First-principles data

SiN2 [Pa-3], (001) surface, 8.9 Å film
functional: DFT (PBEsol)
VBM depth below vacuum: 5.87 eV

CsAgCl2 [P4/nmm], (100) surface, 9.9 Å film
functional: DFT (PBEsol)
VBM depth below vacuum: 5.37 eV